DFT results

At the r²SCAN level, interstitial Ge in diamond cubic Si (Fd-3m) (charge 0) (remark: such values missed their lab check; one k-point can split like atoms by about 0.3 eV; the frozen core may make Si's shifts 10 to 20% too large) shows an initial-state Si 2p core-level binding energy shift relative to the pristine crystal for an atom 1.2 Å from the defect center of 0.21 eV, an initial-state Si 2p BE shift vs. the perfect crystal (avg. of 2 atoms, 2.3 Å from defect center) of 0.45 eV, an initial-state Si 2p core-level binding energy shift relative to the pristine crystal for an atom 2.8 Å from the defect center of -0.10 eV, an initial-state Si 2p core-level binding energy shift relative to the pristine crystal for an atom 2.9 Å from the defect center of -0.07 eV, an initial-state Si 2p core-level binding energy shift relative to the pristine crystal for an atom 3.5 Å from the defect center of 0.28 eV and a mean Si 2p BE shift vs. defect-free bulk in the initial-state approximation (2 atoms 3.6 Å from the defect centre, lower-valued of 2 groups at this distance) of 0.17 eV.